Simulation summary

wurtzite GaN alloyed with Ca and Nb at 25% and 12.5% of the cation sites, respectively, stress-free, one Ga30Ca12Nb6N48 SQS, homogeneous ferroelectric reversal along the path through the layered-hexagonal nonpolar reference / LDA (remark: the same calculation in r2SCAN+rVV10 missed its lab check; real films switch at far lower fields) / intrinsic coercive field from the maximum slope of the switching path, forward: 18.3 MV/cm / backward-switching intrinsic Ec, from the steepest gradient of the energy–polarization path: 18.7 MV/cm
polar Pca2₁ phase of Hf0.5Zr0.5O2 with 6.25 cat.% Al and 6.25 cat.% Ta, (001) film, -2% biaxial strain, Hf14Zr14Al2Ta2O64 SQS cell, homogeneous polarization switching via the tetragonal phase / LDA (remark: the same calculation in r2SCAN+rVV10 missed its lab check; the tetragonal structure is distorted; real films switch at far lower fields) / intrinsic coercive field from the maximum slope of the switching path, forward: 14.2 MV/cm / backward-switching intrinsic Ec, from the steepest gradient of the energy–polarization path: 17.3 MV/cm
polar orthorhombic (Pca21) ZrO2 with Be on 3.12% of the cation sites and compensating vacancies on 1.56% of the O sites, (111) film, 0% biaxial strain, Zr31BeO63 SQS cell, homogeneous polarization switching via the tetragonal phase / LDA (remark: the same calculation in r2SCAN+rVV10 missed its lab check; real films switch at far lower fields) / intrinsic coercive field from the maximum slope of the switching path, forward: 8.9 MV/cm / backward-switching intrinsic Ec, from the steepest gradient of the energy–polarization path: 14.5 MV/cm
wurtzite AlN alloyed with Zn and Zr at 16.7% and 16.7% of the cation sites, respectively, (0001)-oriented film at -3% epitaxial strain, biaxial, one Al32Zn8Zr8N48 special quasirandom structure, uniform switching through the hexagonal layered (h-BN-type) phase / r2SCAN+rVV10 (remark: this method missed its lab check; real films switch at far lower fields) / intrinsic coercive field from the maximum slope of the switching path, forward: 43.7 MV/cm / backward-switching intrinsic Ec, from the steepest gradient of the energy–polarization path: 43.0 MV/cm
polar orthorhombic (Pca21) Hf0.5Zr0.5O2 with Er on 6.25% of the cation sites and compensating vacancies on 1.56% of the O sites, (111) film, -2% biaxial strain, Hf15Zr15Er2O63 SQS cell, homogeneous polarization switching via the tetragonal phase / r2SCAN (remark: the same calculation in r2SCAN+rVV10 missed its lab check; real films switch at far lower fields) / intrinsic coercive field from the maximum slope of the switching path, forward: 8.2 MV/cm / backward-switching intrinsic Ec, from the steepest gradient of the energy–polarization path: 7.4 MV/cm
wurtzite AlN alloyed with Be and Ti at 16.7% and 16.7% of the cation sites, respectively, stress-free, one Al32Be8Ti8N48 SQS, homogeneous ferroelectric reversal along the path through the layered-hexagonal nonpolar reference / r2SCAN (remark: the same calculation in r2SCAN+rVV10 missed its lab check; real films switch at far lower fields) / intrinsic coercive field from the maximum slope of the switching path, forward: 17.6 MV/cm / backward-switching intrinsic Ec, from the steepest gradient of the energy–polarization path: 17.5 MV/cm
Hf0.25Zr0.75O2 (Pca2₁) doped with Ge at 3.12% of the cation sublattice, stress-free, one Zr24Hf7GeO64 SQS, homogeneous ferroelectric reversal, oxygen shifting across the cation planes via the Pbcm phase / r2SCAN+rVV10 (remark: this method missed its lab check; real films switch at far lower fields) / intrinsic coercive field from the maximum slope of the switching path, forward: 14.8 MV/cm / backward-switching intrinsic Ec, from the steepest gradient of the energy–polarization path: 15.0 MV/cm
polar orthorhombic (Pca21) Hf0.5Zr0.5O2 with Sr on 3.12% of the cation sites and compensating vacancies on 1.56% of the O sites, film orientation (001), biaxial strain -2%, one Zr16Hf15SrO63 SQS, switching path: uniform, via Pbcm, oxygen through the cation planes / PBEsol (remark: the same calculation in r2SCAN+rVV10 missed its lab check; real films switch at far lower fields) / intrinsic coercive field from the maximum slope of the switching path, forward: 19.2 MV/cm / backward-switching intrinsic Ec, from the steepest gradient of the energy–polarization path: 20.5 MV/cm
polar orthorhombic (Pca21) Hf0.5Zr0.5O2 with Ga on 12.5% of the cation sites and compensating vacancies on 3.12% of the O sites, (001) film at -2% biaxial strain, one quasi-random Hf14Zr14Ga4O62 cell, uniform polarization reversal with oxygen crossing the cation planes, through Pbcm / PBEsol (remark: the same calculation in r2SCAN+rVV10 missed its lab check; includes an atom's hop to another site; real films switch at far lower fields) / intrinsic coercive field from the maximum slope of the switching path, forward: 13.4 MV/cm / backward-switching intrinsic Ec, from the steepest gradient of the energy–polarization path: 11.7 MV/cm
polar Pca2₁ phase of ZrO2 with 6.25 cat.% Ca and 12.5 cat.% Nb, σ = 0, Zr26Nb4Ca2O64 SQS (one configuration), homogeneous P reversal through P4_2/nmc / r2SCAN (remark: the same calculation in r2SCAN+rVV10 missed its lab check; real films switch at far lower fields) / intrinsic coercive field from the maximum slope of the switching path, forward: 9.0 MV/cm / backward-switching intrinsic Ec, from the steepest gradient of the energy–polarization path: 9.2 MV/cm
polar Pca2₁ phase of ZrO2 with 6.25 cat.% Sr and 12.5 cat.% Nb, stress-free, one Zr26Nb4Sr2O64 SQS, homogeneous ferroelectric reversal, oxygen shifting across the cation planes via the Pbcm phase / PBEsol (remark: the same calculation in r2SCAN+rVV10 missed its lab check; real films switch at far lower fields) / intrinsic coercive field from the maximum slope of the switching path, forward: 13.1 MV/cm / backward-switching intrinsic Ec, from the steepest gradient of the energy–polarization path: 15.6 MV/cm
wurtzite ZnO with Li on 16.7% of the cation sites and Sc on 16.7% of the cation sites, stress-free, one quasi-random Zn32Li8Sc8O48 cell, uniform polarization reversal through the layered hexagonal structure / r2SCAN+rVV10 (remark: this method missed its lab check; real films switch at far lower fields) / intrinsic coercive field from the maximum slope of the switching path, forward: 5.1 MV/cm / backward-switching intrinsic Ec, from the steepest gradient of the energy–polarization path: 3.9 MV/cm
polar orthorhombic (Pca21) Hf0.5Zr0.5O2 with Zn on 3.12% of the cation sites and compensating vacancies on 1.56% of the O sites, ε = 0% (biaxial), (111) film, Zr16Hf15ZnO63 SQS supercell, uniform P reversal, spacer and polar layers trading places / r2SCAN (remark: the same calculation in r2SCAN+rVV10 missed its lab check; real films switch at far lower fields) / intrinsic coercive field from the maximum slope of the switching path, forward: 11.4 MV/cm / backward-switching intrinsic Ec, from the steepest gradient of the energy–polarization path: 9.8 MV/cm
wurtzite Al0.75Sc0.25N with As on 4.17% of the anion sites, stress-free, one quasi-random Al36Sc12N46As2 cell, uniform polarization reversal through the layered hexagonal structure / LDA (remark: the same calculation in r2SCAN+rVV10 missed its lab check; real films switch at far lower fields) / intrinsic coercive field from the maximum slope of the switching path, forward: 19.2 MV/cm / backward-switching intrinsic Ec, from the steepest gradient of the energy–polarization path: 16.9 MV/cm
polar Pca2₁ phase of HfO2 with 6.25 cat.% Mg and 6.25 cat.% Mo, stress-free, one Hf28Mg2Mo2O64 SQS, homogeneous ferroelectric reversal, oxygen shifting across the cation planes via the Pbcm phase / r2SCAN (remark: the same calculation in r2SCAN+rVV10 missed its lab check; real films switch at far lower fields) / intrinsic coercive field from the maximum slope of the switching path, forward: 17.5 MV/cm / backward-switching intrinsic Ec, from the steepest gradient of the energy–polarization path: 16.3 MV/cm
Hf0.5Zr0.5O2 (Pca2₁) doped with Ce at 12.5% of the cation sublattice, ε = 0% (biaxial), (111) film, Hf14Zr14Ce4O64 SQS supercell, uniform P reversal, spacer and polar layers trading places / r2SCAN+rVV10 (remark: this method missed its lab check; real films switch at far lower fields) / intrinsic coercive field from the maximum slope of the switching path, forward: 10.3 MV/cm / backward-switching intrinsic Ec, from the steepest gradient of the energy–polarization path: 9.1 MV/cm
wurtzite AlN with B on 4.17% of the cation sites and Lu on 4.17% of the cation sites, stress-free, one quasi-random Al44B2Lu2N48 cell, uniform polarization reversal through the layered hexagonal structure / r2SCAN+rVV10 (remark: this method missed its lab check; real films switch at far lower fields) / intrinsic coercive field from the maximum slope of the switching path, forward: 32.2 MV/cm / backward-switching intrinsic Ec, from the steepest gradient of the energy–polarization path: 32.5 MV/cm
wurtzite AlN alloyed with Ca and Ti at 16.7% and 16.7% of the cation sites, respectively, (0001)-oriented film at +1% epitaxial strain, biaxial, one Al32Ca8Ti8N48 special quasirandom structure, uniform switching through the hexagonal layered (h-BN-type) phase / LDA (remark: the same calculation in r2SCAN+rVV10 missed its lab check; real films switch at far lower fields) / intrinsic coercive field from the maximum slope of the switching path, forward: 23.5 MV/cm / backward-switching intrinsic Ec, from the steepest gradient of the energy–polarization path: 21.9 MV/cm
polar orthorhombic (Pca21) HfO2 with Sr on 3.12% of the cation sites and compensating vacancies on 1.56% of the O sites, film orientation (001), biaxial strain +2%, one Hf31SrO63 SQS, switching path: uniform, via Pbcm, oxygen through the cation planes / LDA (remark: the same calculation in r2SCAN+rVV10 missed its lab check; real films switch at far lower fields) / intrinsic coercive field from the maximum slope of the switching path, forward: 17.5 MV/cm / backward-switching intrinsic Ec, from the steepest gradient of the energy–polarization path: 17.4 MV/cm
Hf0.5Zr0.5O2 (Pca2₁) doped with Sn at 6.25% of the cation sublattice, (111) film, -2% biaxial strain, Hf15Zr15Sn2O64 SQS cell, homogeneous polarization switching via the tetragonal phase / LDA (remark: the same calculation in r2SCAN+rVV10 missed its lab check; real films switch at far lower fields) / intrinsic coercive field from the maximum slope of the switching path, forward: 11.6 MV/cm / backward-switching intrinsic Ec, from the steepest gradient of the energy–polarization path: 11.5 MV/cm
polar orthorhombic (Pca21) Hf0.5Zr0.5O2 with uncompensated vacancies on 1.56% of the O sites, (111) film at +2% biaxial strain, one quasi-random Hf16Zr16O63 cell, uniform polarization reversal with oxygen crossing the cation planes, through Pbcm / LDA (remark: the same calculation in r2SCAN+rVV10 missed its lab check; real films switch at far lower fields) / intrinsic coercive field from the maximum slope of the switching path, forward: 16.5 MV/cm / backward-switching intrinsic Ec, from the steepest gradient of the energy–polarization path: 17.4 MV/cm
polar orthorhombic ZrO2 (Pca2₁) with N on 3.12% of anion sites, charge-compensated by vacancies on 1.56% of O sites, (111) film, in-plane strain -2% (biaxial), Zr32O61N2 cell, uniform P → −P path via the tetragonal structure / PBEsol (remark: the same calculation in r2SCAN+rVV10 missed its lab check; real films switch at far lower fields) / intrinsic coercive field from the maximum slope of the switching path, forward: 7.9 MV/cm / backward-switching intrinsic Ec, from the steepest gradient of the energy–polarization path: 6.2 MV/cm
wurtzite AlN alloyed with Ca and Hf at 8.33% and 8.33% of the cation sites, respectively, (0001)-oriented film at -2% epitaxial strain, biaxial, one Al40Ca4Hf4N48 special quasirandom structure, uniform switching through the hexagonal layered (h-BN-type) phase / PBEsol (remark: the same calculation in r2SCAN+rVV10 missed its lab check; real films switch at far lower fields) / intrinsic coercive field from the maximum slope of the switching path, forward: 37.4 MV/cm / backward-switching intrinsic Ec, from the steepest gradient of the energy–polarization path: 35.7 MV/cm
polar orthorhombic (Pca21) HfO2 with Sc on 12.5% of the cation sites and Mo on 6.25% of the cation sites, stress-free, one quasi-random Hf26Sc4Mo2O64 cell, uniform polarization reversal with oxygen crossing the cation planes, through Pbcm / PBEsol (remark: the same calculation in r2SCAN+rVV10 missed its lab check; real films switch at far lower fields) / intrinsic coercive field from the maximum slope of the switching path, forward: 18.8 MV/cm / backward-switching intrinsic Ec, from the steepest gradient of the energy–polarization path: 18.6 MV/cm